{"compound": "Pb2SeTe", "space_group": "P3m1", "system": "at 0.5 GPa", "method": "HSE06", "volume per atom [A^3/atom]": 39}
{"compound": "Ta2FeCoPd4", "space_group": "Cmmm", "method": "PET-OMat-S (machine-learned potential)", "bulk modulus K [GPa]": 169}